Calculated properties

HSE predicts that Hf substituting for Al in C11b Cr2Al (I4/mmm) (1 in 9) has a N(E) within ~0.4 eV of E_F of 0.459 states/eV per atom.
optB88-vdW gives Au substituting for Sn in A15 Nb3Sn (Pm-3n) (1 in 8) a N(E) within ~0.4 eV of E_F of 1.140 states/eV per atom.